Computed values

Q: What does ωB97X-D3(BJ) give for the gas-phase abstraction Rh(acac)3 + OH → Rh(CH3C(O)CHC(CH2)O)(acac)2 + H2O (acac: acetylacetonate)?
A: The Hirshfeld stockholder charge on the first product's rhodium atom is 0.56 e, the distance between the newly bonded O and H atoms in the second product is 0.96 Å, the Mayer bond order of the second product's new oxygen–hydrogen bond is 1.00 and the Hirshfeld atomic charge of O in the second reaction product is -0.33 e.

Task: estimate the ωB97X-D3(BJ) result for the gas-phase abstraction Rh(C2H4)2(acac) + CH3 → Rh(CH3C(O)CHC(CH2)O)(C2H4)2 + CH4 (acac: acetylacetonate).
Answer: Hirshfeld stockholder charge on the first product's rhodium atom 0.36 e, distance between the newly bonded C and H atoms in the second product 1.10 Å, Mayer bond order of the second product's new carbon–hydrogen bond 1.00 and Hirshfeld atomic charge of C in the second reaction product -0.17 e

Q: What does ωB97X-D3(BJ) give for the homogeneous gas reaction RhF₆ + CH₃ → RhF₅ + CH₃F (abstraction route)?
A: The Hirshfeld stockholder charge on the first product's rhodium atom is 0.99 e, the distance between the newly bonded C and F atoms in the second product is 1.39 Å, the Mayer bond order of the second product's new carbon–fluorine bond is 0.86 and the Hirshfeld atomic charge of C in the second reaction product is -0.01 e.

Task: estimate the ωB97X-D3(BJ) result for the gas-phase abstraction Rh(Me-amd)(CO)2 + H → Rh(CH3NC(CH3)NCH2)(CO)2 + H2 (Me-amd: N,N'-dimethylacetamidinate).
Answer: Hirshfeld stockholder charge on the first product's rhodium atom 0.19 e, internuclear distance R(H–H) of the bond created in the second product 0.76 Å and MBO of the newly formed H–H bond in the second product 1.00